DFT results

* GaAs (F-43m), pure shear stress on the (111) plane in the [1-10] direction: r2SCAN length of the most stretched Ga–As bond at 0% shear strain 2.455 Å, length of the most stretched Ga–As bond at 1.4% shear strain 2.455 Å, length of the most stretched Ga–As bond at 3.5% shear strain 2.457 Å, length of the most stretched Ga–As bond at 7% shear strain 2.461 Å, length of the most stretched Ga–As bond at 10.5% shear strain 2.467 Å, length of the most stretched Ga–As bond at 14% shear strain 2.477 Å